Simulation summary

1. InTe (C2/m): PBE+D3(BJ) minimum In–neighbor distance d_min 2.854 angstrom